Simulation summary

Calculations on Hf18Zr6N11F [Cm] with r2SCAN-L yield a density of states N(E) averaged over approximately EF ± 0.4 eV of 0.612 states/eV per atom.